Calculated properties

When a single Pb atom inserted into an amorphous SiN:H network with 20 at.% H (q = 0, cell-to-cell mean) is calculated with HSE06 on r²SCAN geometries (remark: not checked against measurements; the glass is a bond-switching model; a saddle is unconfirmed; the guest binds to a flaw of the glass in some cells; a lower path may be missing), the overall barrier to travel 10 Å from the most stable position is 3.39 eV. When an extra Au atom in hydrogenated amorphous silicon nitride (SiN:H) with 20% H (charge +1, mean over cells) is calculated with PBEsol on r²SCAN geometries (remark: not checked against measurements; the glass is a bond-switching model; the guest binds to a flaw of the glass in some cells), the overall barrier to travel 10 Å from the most stable position is 2.19 eV. When interstitial Ag in amorphous Al₃O₃N (q = 0, cell-to-cell mean) is calculated with DD-PBE0 on r²SCAN geometries (remark: not checked against measurements; a learned potential made the glass), the overall barrier to travel 10 Å from the most stable position is 2.33 eV. We ran r²SCAN on interstitial Sr in amorphous La₂O₃ (q = +2, cell-to-cell mean) (remark: not checked against measurements; a learned potential made the glass; a saddle is unconfirmed; the glass settles at the lowest site, which raises the barrier) and found that its overall barrier to travel 10 Å from the most stable position is 6.59 eV. We ran r²SCAN+rVV10 on r²SCAN geometries on interstitial Ir in amorphous Al₂SiO₅ (q = +1, cell-to-cell mean) (remark: not checked against measurements; a learned potential made the glass; a saddle is unconfirmed) and found that its overall barrier to travel 10 Å from the most stable position is 2.54 eV. We ran DD-PBE0 on r²SCAN geometries on an extra Rh atom in borophosphosilicate glass with 3 B and 2 P per 14 Si (q = +1, cell-to-cell mean) (remark: not checked against measurements; the glass is a bond-switching model) and found that its overall barrier to travel 10 Å from the most stable position is 1.61 eV. When an extra Mg atom in borosilicate glass with four B to 15 Si (charge +2, mean over cells) is calculated with r²SCAN+rVV10 on r²SCAN geometries (remark: not checked against measurements; the glass is a bond-switching model), the overall barrier to travel 10 Å from the most stable position is 1.46 eV. When an extra Ni atom in porous organosilicate glass (SiCOH) with two methyl groups to three Si (q = 0, cell-to-cell mean) is calculated with HSE06 on r²SCAN geometries (remark: not checked against measurements; the glass is a bond-switching model; a saddle is unconfirmed), the overall barrier to travel 10 Å from the most stable position is 1.57 eV. When one excess Mo atom in amorphous Si-rich silicon nitride (SiN) hydrogenated to 13 at.% H (q = 0, cell-to-cell mean) is calculated with DD-PBE0 on r²SCAN geometries (remark: not checked against measurements; the glass is a bond-switching model; a lower path may be missing), the overall barrier to travel 10 Å from the most stable position is 3.60 eV. When interstitial Ni in amorphous ZrSiO₄ (q = 0, cell-to-cell mean) is calculated with HSE06 on r²SCAN geometries (remark: not checked against measurements; a learned potential made the glass; an electronic state is unsure), the overall barrier to travel 10 Å from the most stable position is 1.88 eV. When interstitial Ni in amorphous MgSiO₃ (q = 0, cell-to-cell mean) is calculated with HSE06 on r²SCAN geometries (remark: not checked against measurements; a learned potential made the glass; an electronic state is unsure), the overall barrier to travel 10 Å from the most stable position is 1.48 eV. When interstitial Ge in amorphous AlN (q = 0, cell-to-cell mean) is calculated with r²SCAN (remark: not checked against measurements; a learned potential made the glass; a lower path may be missing), the overall barrier to travel 10 Å from the most stable position is 4.37 eV. When an extra gold atom in CH₂-bridged organosilicate glass (SiCOH) with a CH₂ bridge fraction of 0.25 (q = 0, cell-to-cell mean) is calculated with r²SCAN (remark: not checked against measurements; the glass is a bond-switching model), the overall barrier to travel 10 Å from the most stable position is 0.64 eV. When an extra Rh atom in amorphous SiO2 of low density (charge 0, mean over cells) is calculated with HSE06 on r²SCAN geometries (remark: not checked against measurements; the glass is a bond-switching model), the overall barrier to travel 10 Å from the most stable position is 1.07 eV. When interstitial Ru in amorphous Y₂Si₂O₇ (q = +2, cell-to-cell mean) is calculated with r²SCAN+rVV10 on r²SCAN geometries (remark: not checked against measurements; a learned potential made the glass; a lower path may be missing), the overall barrier to travel 10 Å from the most stable position is 2.89 eV. We ran r²SCAN on an extra Ag atom in hydrogenated amorphous silicon carbonitride (SiCN:H) with 39% H (charge +1, mean over cells) (remark: not checked against measurements; the glass is a bond-switching model) and found that its overall barrier to travel 10 Å from the most stable position is 1.14 eV.